Simulation summary

[DD-RSH-CAM] CsBiSe2 (space group R-3m, rhombohedral), Sb incorporated on the Bi sublattice (SbBi), 1 in 7: calculated widest gap near the Fermi level = 1.458 eV, calculated gap between filled and empty levels = 1.458 eV
[HISS] In5GaP6(100) (space group C2, monoclinic), 6.2 Å film: calculated band gap = 1.55 eV
[MS0] TiCrP8 (space group C2): net moment = 0.17 μB/atom
[r2SCAN+rVV10] beta1-trinickel silicide, Pd incorporated on the Ni sublattice (PdNi), 1 in 24: density of states within about 0.4 eV of the Fermi level = 0.595 states/eV per atom
[HSE06] MnTe2 (manganese ditelluride) (space group Cmcm, orthorhombic), neutral interstitial C atom (C_i), 24-atom cell: density of states within about 0.4 eV of the Fermi level = 0.234 states/eV per atom, spin polarisation near the Fermi level = -1.88 %, net spin moment of the cell = 0.183 μB, largest spin moment on one atom = 4.170 μB
[PBEsol] La7YGe3Se5 (space group R3m, rhombohedral): density = 6.260 g/cm³, mean distance to the nearest neighbour = 2.989 Å, lattice constant a = 8.572 Å, lattice constant c = 20.93 Å, mean distance from La to its 6 nearest neighbours = 3.037 Å, mean distance from Y to its 6 nearest neighbours = 2.970 Å
[PBEsol] Pt3Ag (space group C2/m, monoclinic), neutral interstitial O atom (O_i), 36-atom cell (remark: doubtful: it relaxed to a cell whose proportions differ from the given one's by over 8%): density of states within about 0.4 eV of the Fermi level = 1.027 states/eV per atom
[PBEsol] hexagonal dilithium peroxide (space group P6_3/mmc, hexagonal), Rh incorporated on the Li sublattice (RhLi) (site 2 of 2), 1 in 16 (remark: doubtful: the moment doesn't fit the electron count, so bands are partly filled on this k-mesh): net spin moment of the cell = 0.778 μB, largest spin moment on one atom = 0.192 μB
[PBEsol+U] trirutile nickel tantalate, Bi incorporated on the Ta sublattice (BiTa), 1 in 8: net spin moment of the cell = 8 μB, largest spin moment on one atom = 1.767 μB
[HSE06] ZrNbSb (space group Pnma), (100) surface, 14.7 Å film: density of states within about 0.2 eV of the Fermi level = 0.498 states/eV per atom
[HSE06] MnFe2CoNi2 (space group P4mm), (110) surface, 6.9 Å film: calculated band gap = 0.00 eV
[HSE06] RbCrI3 (space group C2/m), (100) surface, 13.6 Å film: net moment = 0.80 μB/atom